crystal, space group, method, calculated smallest direct gap [eV]
rhombohedral HfCaO₃, R3c, DFT-HSE06, 6.476
BeCd2ZnTe4, R3m, r²SCAN+SOC, 1.224